Zn4OTe3 in #215 by HSE06 (remark: without LO-TO splitting) → highest-frequency Γ mode without LO–TO splitting 335 cm-1